Calculated properties

Cs2BaZn2Se3S [Cm]; HSE06; calculated VBM–CBM gap 2.59 eV
CsCuC2 [P42/mmc]; r²SCAN; orientationally averaged electronic relative permittivity ε_r,∞ 3.524; orientationally averaged refractive index in the long-wavelength limit 1.877
yttria (Y2O3) [Pbcn], P = 20 GPa; PBEsol; low-frequency dielectric constant 17.7; vs measured: Y2O3 (cubic, Ia-3) at ambient pressure: static permittivity 15
Zn2SnTe2Se2 [P2], at 6 GPa; LDA; V/N 24.0 Å3/atom